Calculated properties

When AlZn (space group Pmma) is calculated with DFT (LDA) (remark: doubtful: it includes the strain energy of another functional's geometry), the alloy formation energy referenced to the P63/mmc phases of aluminum and zinc is 64.37 meV per atom.